* BaIrCl₆ (C2/c): HSE calculated direct gap Eg^dir 1.25 eV
* samarium pyrosilicate (P1̄): r²SCAN bulk modulus 92 GPa
* Mg₂ZrPt (Cmcm): r²SCAN volume-normalised absorption cross-section of a small spherical particle in water over 400–700 nm 20 μm²/μm³, volume-normalised absorption cross-section of a small spherical particle in water over 700–1350 nm 5.9 μm²/μm³
* tungsten sulfide tetrachloride (P1̄): r²SCAN+U+rVV10 E_form -0.80 eV/atom